DFT results

[PBEsol] H2 Hf1 Te1 in R3m, No. 160: K0 = 100 GPa
[MACE-MPA-0 (machine-learned potential)] SrMg2As2O8 in R-3: K0 = 60 GPa